First-principles data

DD-r2SCAN predicts that diffusion of the N(P)-V(P) complex in zinc-blende indium phosphide (F-43m, no. 216) (path: the lowest for long-range travel, charge -1) (remark: a rival form or path lies close; the same calculation in r2SCAN missed its lab check) has a lowest principal component of the activation elastic dipole tensor, transition state minus the orientation average of the ground state (positive if the crystal expands) of -6.8 eV, a middle principal value of the elastic dipole difference between the transition state and the orientational average of the ground state, positive for expansion of 6.2 eV and a maximum eigenvalue of the elastic dipole difference P_saddle − ⟨Pgs⟩, with ⟨ ⟩ the average over orientations (positive = expansive) of 12.6 eV.

DFT-HSE06 gives diffusion of interstitial Sb in disilicon dinitride oxide (Cmc21, no. 36) (path: the lowest for long-range travel along one line, charge -1) (remark: a rival form or path lies close; not checked against measurements) a lowest principal component of the activation elastic dipole tensor, transition state minus the orientation average of the ground state (positive if the crystal expands) of -3.1 eV, a middle principal value of the elastic dipole difference between the transition state and the orientational average of the ground state, positive for expansion of 4.0 eV and a maximum eigenvalue of the elastic dipole difference P_saddle − ⟨Pgs⟩, with ⟨ ⟩ the average over orientations (positive = expansive) of 18.1 eV.

DFT-r2SCAN gives diffusion of the Hf(Sc)-V(Sc) complex in cubic scandium oxide (path: the lowest for long-range travel, charge -2) (remark: not checked against measurements) a lowest principal component of the activation elastic dipole tensor, transition state minus the orientation average of the ground state (positive if the crystal expands) of -16.4 eV, a middle principal value of the elastic dipole difference between the transition state and the orientational average of the ground state, positive for expansion of -0.2 eV and a maximum eigenvalue of the elastic dipole difference P_saddle − ⟨Pgs⟩, with ⟨ ⟩ the average over orientations (positive = expansive) of 5.4 eV.

DFT-r2SCAN predicts that diffusion of interstitial Hf in α-quartz germanium dioxide (path: the lowest for long-range travel along one line, charge +4) (remark: a rival form or path lies close; not checked against measurements) has a lowest principal component of the activation elastic dipole tensor, transition state minus the orientation average of the ground state (positive if the crystal expands) of -4.3 eV, a middle principal value of the elastic dipole difference between the transition state and the orientational average of the ground state, positive for expansion of -1.1 eV and a maximum eigenvalue of the elastic dipole difference P_saddle − ⟨Pgs⟩, with ⟨ ⟩ the average over orientations (positive = expansive) of 7.3 eV.